Calculated properties

At the PET-OMAD-S (machine-learned potential) level, Rb4HCl2Br in P2/m (+0.5% uniaxial strain along [100]) (remark: without LO-TO splitting) shows a top zone-centre optical mode of 454 1/cm.

At the MACE-MPA-0+D3(BJ) (machine-learned potential) level, Ga2Sr2Si2PN5 in #1 (remark: without LO-TO splitting) shows a top zone-centre optical mode of 777 1/cm.